Nb2S5 (space group I4/mmm), at 7.5 GPa by PET-OMat-S (machine-learned potential) => mean atomic volume 26.6 Å^3/atom
pyrochlore In₂Si₂O₇, external pressure of 6 GPa by r²SCAN => hole effective mass (harmonic mean over directions) 1.594 mₑ
wurtzite MgO (space group P6₃mc, No. 186), external pressure of 4.5 GPa by PBEsol => calculated smallest valence-to-conduction band gap at the same k-point 3.443 eV; vs experiment: MgO (Fm-3m) at ambient pressure: band gap = 7.7 eV (direct, optical)
H3 K1 Nb1 (space group Pm3̄m, No. 221) by r²SCAN => min. optical phonon freq. at Γ (imag. as negative) 183.0 1/cm
CdCl2, sheet by PBE+D3(BJ) => EA 3.93 eV
Co1 Fe2 Mn1 (space group P2/m, No. 10), under biaxial strain of +2% in the (001) plane by r²SCAN => magnetization M 2.62 μB/atom
Al1 In1 O6 Sc2 (space group P6̄m2, No. 187), lattice parameters set to Sc₂YAlO₆ values by SCAN => hole effective mass (harmonic mean over directions) 1.317 mₑ
PdGa2 (space group I4/mcm) by LDA (VWN) => average DOS within approximately ±0.2 eV of the Fermi level 0.408 states/eV per atom
Mo2 N3 W1 (space group C2/m, No. 12), ε_[001] = -1.2%, uniaxial by PBEsol => calculated electronic band gap 0.00 eV
Ge3 Pd1 Pt3 Si1 (space group Pm, No. 6), -1.5% (001) biaxial strain, out-of-plane dimension fixed by r²SCAN => mean nearest-neighbour distance 2.453 angstrom, shortest center-to-vertex distance in the Ge coordination polyhedron 2.465 angstrom, longest center-to-vertex distance in the Ge coordination polyhedron 2.946 angstrom
Cu1 Gd1 Sb1 (space group P6₃/mmc, No. 194) by PET-OMat-S (machine-learned potential) (remark: without LO-TO splitting) => highest Γ-point phonon frequency 225 1/cm
F2 N2 Pb1 V1 (space group Pm, No. 6) by PET-OMat-S (machine-learned potential) => mean atomic volume 15.4 Å^3/atom
Cl2 Cu1 Li1 (space group R3̄m, No. 166) by HSE06+D4 => calculated smallest valence-to-conduction band gap at the same k-point 4.157 eV
Nb1 O6 Sr2 Ti1 (space group P4/mmm, No. 123) by LDA => D(EF) 0.205 states/eV per atom
Ge1 N2 O1 Si1 (space group Cm, No. 8) by PBE (remark: without LO-TO splitting) => highest Γ-point phonon frequency 957 1/cm
Cr1 N3 Ta2 (space group P6̄m2, No. 187), external pressure of 4 GPa by PBE => mean atomic volume 10.0 Å^3/atom
monoclinic InGaO₃ (space group C2/m, No. 12), under biaxial strain of +1.5% in the (010) plane by PBEsol => cell parameter a 13.20 angstrom, b 3.201 angstrom, c-axis lattice parameter 6.110 angstrom, density 6.113 g/cm^3, mean nearest-neighbour distance 1.913 angstrom, shortest center-to-vertex distance in the Ga coordination polyhedron 1.842 angstrom
Au3 Cu3 Sn2 (space group P6̄m2, No. 187), under biaxial strain of +1.6% in the (101̄0) plane by PW91 => average DOS within approximately ±0.2 eV of the Fermi level 0.271 states/eV per atom
Be2 C1 Ca1 S1 (space group P3m1, No. 156), under biaxial strain of +3.6% in the (0001) plane by GW (G0W0 from LDA) => calculated electronic band gap 2.39 eV
Cu3 Mg1 S4 (space group P4mm, No. 99), external pressure of 8 GPa by PBE+D3(BJ) => average DOS within approximately ±0.2 eV of the Fermi level 0.330 states/eV per atom
S4 Se2 Sn3, ultrathin sheet by PBE (remark: doubtful) => EA 5.02 eV
Hf2 O8 Ta1 Zr1 (space group C222, No. 21) by PBE => density 7.446 g/cm^3, mean nearest-neighbour distance 2.053 angstrom, cell parameter a 5.696 angstrom, b 10.41 angstrom, c-axis lattice parameter 5.693 angstrom, mean Ta-site bond distance (CN = 6) 2.042 angstrom
HfTa3C2P2 (space group P3m1) by MACE-MPA-0 (machine-learned potential) => C44 92.27 GPa
GeO, sheet by PBE => EA 3.13 eV